S on Si's site in 4H-SiC (P63mc) (on the quasi-cubic site of Si, net spin 0 μB at charge +2 and 1 μB at charge +1) was studied in HISS (remark: the same atoms are lower as another defect; from an extrapolated curve; such values missed their lab check), where its structural relaxation energy of the q = +1 state from the atomic positions of the q = +2 state equals 1.23 eV and its dimensionless Huang–Rhys coupling constant S for the defect relaxing in charge state +1 from its charge +2 geometry equals 24.

Within HISS, As(O) in α-quartz O2Si (N↑ − N↓ equivalent to 0 μB at q = +3 and 1 μB at q = +2) (remark: it has rearranged away from the named sites; an unsure charge correction; a lower state was found; such values missed their lab check) is found to have a structural relaxation energy of the q = +3 state from the atomic positions of the q = +2 state of 1.81 eV and a structural relaxation energy of the q = +2 state from the atomic positions of the q = +3 state of 2.28 eV.

Within r2SCAN, Zn(Si)–Pt(Si) in diamond cubic Si (Fd-3m, No. 227) (N↑ − N↓ equivalent to 0 μB at q = 0 and 1 μB at q = -1) (remark: such values missed their lab check) is found to have a structural relaxation energy of the q = 0 state from the atomic positions of the q = -1 state of 0.11 eV, a dimensionless Huang–Rhys coupling constant S for the defect relaxing in charge state 0 from its charge -1 geometry of 9.6, a 1D effective phonon energy ħΩ, charge 0, 0/-1 CCD of 12 meV, a structural relaxation energy of the q = -1 state from the atomic positions of the q = 0 state of 0.07 eV, a dimensionless Huang–Rhys coupling constant S for the defect relaxing in charge state -1 from its charge 0 geometry of 7.1 and a 1D effective phonon energy ħΩ, charge -1, 0/-1 CCD of 11 meV.

V(As)–Si(Ga) in cubic AsGa (spin magnetic moments of 0 and 1 μB in charge states +2 and +1, respectively, metastable in charge state +2) was studied in r2SCAN (remark: one charge is never the lowest (negative U); the pair isn't bound at some charges; such values missed their lab check), where its structural relaxation energy of the q = +2 state from the atomic positions of the q = +1 state equals 0.72 eV and its structural relaxation energy of the q = +1 state from the atomic positions of the q = +2 state equals 0.35 eV.

Within r2SCAN, Co(Hf) in baddeleyite-type HfO2 (spin magnetic moments of 3 and 2 μB in charge states +2 and +1, respectively, metastable in charge state +1) (remark: the same atoms are lower as another defect; the spin is unsure; one charge would lose its carrier to a band; from an extrapolated curve; such values missed their lab check) is found to have a structural relaxation energy of the q = +2 state from the atomic positions of the q = +1 state of 0.54 eV and a dimensionless Huang–Rhys coupling constant S for the defect relaxing in charge state +2 from its charge +1 geometry of 15.

V(Ga) in monoclinic Ga2O3 (4-fold O-coordinated Ga site, mean distance 1.84 Å, total magnetic moment 2 μB for q = -1 and 1 μB for q = -2, metastable configuration for q = -2) was studied in DD-r2SCAN (remark: one charge is never the lowest (negative U); such values missed their lab check), where its structural relaxation energy of the q = -1 state from the atomic positions of the q = -2 state equals 1.35 eV, its dimensionless Huang–Rhys coupling constant S for the defect relaxing in charge state -1 from its charge -2 geometry equals 33, its 1D effective phonon energy ħΩ, charge -1, -1/-2 CCD equals 37 meV, its structural relaxation energy of the q = -2 state from the atomic positions of the q = -1 state equals 1.38 eV, its dimensionless Huang–Rhys coupling constant S for the defect relaxing in charge state -2 from its charge -1 geometry equals 31 and its 1D effective phonon energy ħΩ, charge -2, -1/-2 CCD equals 40 meV.

Within HISS, Ca(Al) in wurtzite AlN (N↑ − N↓ equivalent to 1 μB at q = 0 and 0 μB at q = -1) (remark: such values missed their lab check) is found to have a structural relaxation energy of the q = 0 state from the atomic positions of the q = -1 state of 0.90 eV, a dimensionless Huang–Rhys coupling constant S for the defect relaxing in charge state 0 from its charge -1 geometry of 15, a 1D effective phonon energy ħΩ, charge 0, 0/-1 CCD of 51 meV, a structural relaxation energy of the q = -1 state from the atomic positions of the q = 0 state of 0.94 eV, a dimensionless Huang–Rhys coupling constant S for the defect relaxing in charge state -1 from its charge 0 geometry of 15 and a 1D effective phonon energy ħΩ, charge -1, 0/-1 CCD of 55 meV.

V(O) in wurtzite OZn (P63mc, No. 186) (N↑ − N↓ equivalent to 0 μB at q = +2 and 1 μB at q = +1) was studied in r2SCAN (remark: one charge is never the lowest (negative U); from an extrapolated curve; such values missed their lab check), where its structural relaxation energy of the q = +1 state from the atomic positions of the q = +2 state equals 0.87 eV and its dimensionless Huang–Rhys coupling constant S for the defect relaxing in charge state +1 from its charge +2 geometry equals 54.

Sb(Ga) in wurtzite GaN (N↑ − N↓ equivalent to 1 μB at q = +1 and 0 μB at q = 0) was studied in r2SCAN (remark: such values missed their lab check), where its structural relaxation energy of the q = +1 state from the atomic positions of the q = 0 state equals 1.28 eV.

V(In) in bixbyite In2O3 (Ia-3, No. 206) (6-fold O-coordinated In site, mean distance 2.18 Å, total magnetic moment 1 μB for q = -2 and 0 μB for q = -3, metastable configuration for q = -2) was studied in DD-r2SCAN (remark: one charge is never the lowest (negative U); such values missed their lab check), where its structural relaxation energy of the q = -2 state from the atomic positions of the q = -3 state equals 1.11 eV, its dimensionless Huang–Rhys coupling constant S for the defect relaxing in charge state -2 from its charge -3 geometry equals 34, its 1D effective phonon energy ħΩ, charge -2, -2/-3 CCD equals 28 meV, its structural relaxation energy of the q = -3 state from the atomic positions of the q = -2 state equals 1.24 eV, its dimensionless Huang–Rhys coupling constant S for the defect relaxing in charge state -3 from its charge -2 geometry equals 34 and its 1D effective phonon energy ħΩ, charge -3, -2/-3 CCD equals 33 meV.

Within r2SCAN, Ca on Al's site in α-Al2O3 (R-3c) (net spin 2 μB at charge +1 and 1 μB at charge 0) (remark: from an extrapolated curve; such values missed their lab check) is found to have a structural relaxation energy of the q = +1 state from the atomic positions of the q = 0 state of 0.52 eV and a dimensionless Huang–Rhys coupling constant S for the defect relaxing in charge state +1 from its charge 0 geometry of 7.1.

V(In)–Li(Zn) in GaInO4Zn (P2/m, No. 10) (cation-ordered model, 6-fold O-coordinated In site, mean neighbour distance 2.19 Å, spin moment 1 μB at charge -1 and 2 μB at charge -2, higher-energy local minimum at charge -1) was studied in HISS (remark: may be a broken-symmetry spin state; one charge is never the lowest (negative U); such values missed their lab check), where its structural relaxation energy of the q = -1 state from the atomic positions of the q = -2 state equals 1.18 eV, its dimensionless Huang–Rhys coupling constant S for the defect relaxing in charge state -1 from its charge -2 geometry equals 35, its 1D effective phonon energy ħΩ, charge -1, -1/-2 CCD equals 29 meV, its structural relaxation energy of the q = -2 state from the atomic positions of the q = -1 state equals 1.52 eV, its dimensionless Huang–Rhys coupling constant S for the defect relaxing in charge state -2 from its charge -1 geometry equals 43 and its 1D effective phonon energy ħΩ, charge -2, -1/-2 CCD equals 32 meV.

A vacancy of Si in β-Si3N4 (P63/m) (net spin 1 μB at charge -3 and 0 μB at charge -4) was studied in HISS (remark: an unsure charge correction; such values missed their lab check), where its structural relaxation energy of the q = -3 state from the atomic positions of the q = -4 state equals 0.90 eV, its dimensionless Huang–Rhys coupling constant S for the defect relaxing in charge state -3 from its charge -4 geometry equals 13, its 1D effective phonon energy ħΩ, charge -3, -3/-4 CCD equals 64 meV, its structural relaxation energy of the q = -4 state from the atomic positions of the q = -3 state equals 0.97 eV, its dimensionless Huang–Rhys coupling constant S for the defect relaxing in charge state -4 from its charge -3 geometry equals 13 and its 1D effective phonon energy ħΩ, charge -4, -3/-4 CCD equals 69 meV.

F(i)–V(Ge) in zinc-blende GeSi (chemically ordered alloy, total spin moment of 0 μ_B in the +1 charge state and 1 μ_B in the 0 charge state) was studied in HISS (remark: the same atoms are lower as another defect; one charge is never the lowest (negative U); such values missed their lab check), where its structural relaxation energy of the q = +1 state from the atomic positions of the q = 0 state equals 0.21 eV, its dimensionless Huang–Rhys coupling constant S for the defect relaxing in charge state +1 from its charge 0 geometry equals 13, its 1D effective phonon energy ħΩ, charge +1, +1/0 CCD equals 16 meV, its structural relaxation energy of the q = 0 state from the atomic positions of the q = +1 state equals 0.19 eV, its dimensionless Huang–Rhys coupling constant S for the defect relaxing in charge state 0 from its charge +1 geometry equals 12 and its 1D effective phonon energy ħΩ, charge 0, +1/0 CCD equals 16 meV.

Within DD-r2SCAN, V(O) in HfO4Zr (Pc, No. 7) (2Hf+2Zr-coordinated O site (mean 2.19 Å), net spin polarization 1 μB in the +1 charge state and 0 μB in the 0 charge state, +1 state taken in its metastable configuration) (remark: such values missed their lab check) is found to have a structural relaxation energy of the q = +1 state from the atomic positions of the q = 0 state of 1.00 eV, a dimensionless Huang–Rhys coupling constant S for the defect relaxing in charge state +1 from its charge 0 geometry of 30, a 1D effective phonon energy ħΩ, charge +1, +1/0 CCD of 27 meV, a structural relaxation energy of the q = 0 state from the atomic positions of the q = +1 state of 0.97 eV, a dimensionless Huang–Rhys coupling constant S for the defect relaxing in charge state 0 from its charge +1 geometry of 28 and a 1D effective phonon energy ħΩ, charge 0, +1/0 CCD of 28 meV.

Mo(Zr) in monoclinic O2Zr (P21/c, No. 14) (N↑ − N↓ equivalent to 0 μB at q = +2 and 1 μB at q = +1) was studied in r2SCAN (remark: such values missed their lab check), where its structural relaxation energy of the q = +2 state from the atomic positions of the q = +1 state equals 0.79 eV, its dimensionless Huang–Rhys coupling constant S for the defect relaxing in charge state +2 from its charge +1 geometry equals 14, its 1D effective phonon energy ħΩ, charge +2, +2/+1 CCD equals 48 meV, its structural relaxation energy of the q = +1 state from the atomic positions of the q = +2 state equals 0.85 eV, its dimensionless Huang–Rhys coupling constant S for the defect relaxing in charge state +1 from its charge +2 geometry equals 15 and its 1D effective phonon energy ħΩ, charge +1, +2/+1 CCD equals 48 meV.

Within HISS, Re(Ge) in diamond-cubic Ge (N↑ − N↓ equivalent to 1 μB at q = 0 and 0 μB at q = -1) (remark: such values missed their lab check) is found to have a structural relaxation energy of the q = 0 state from the atomic positions of the q = -1 state of 0.05 eV, a dimensionless Huang–Rhys coupling constant S for the defect relaxing in charge state 0 from its charge -1 geometry of 2.4, a 1D effective phonon energy ħΩ, charge 0, 0/-1 CCD of 22 meV, a structural relaxation energy of the q = -1 state from the atomic positions of the q = 0 state of 0.05 eV, a dimensionless Huang–Rhys coupling constant S for the defect relaxing in charge state -1 from its charge 0 geometry of 2.4 and a 1D effective phonon energy ħΩ, charge -1, 0/-1 CCD of 23 meV.